Calculated properties

Formula & Space group & Case & Functional & Remark & Result \\
\hline
AgAuCu₂In₈ & I4/mmm & - & SCAN & - & theoretical band gap 0.00 eV \\
La3Au2Ag3 & P-62m & (10-10) surface, 19.3 Å film & r2SCAN meta-GGA & - & surface energy 1.12 J/m2 \\
Ba3Ti3PO8 & P1 & middle pair & DFT (PBEsol) & doubtful & interaction energy of the pair (negative for attraction) -2.875 eV \\
CsNaHgF₆(11-20) surface & P312 & 8.9-Å-thick slab & r2SCAN meta-GGA & - & electron affinity 7.74 eV \\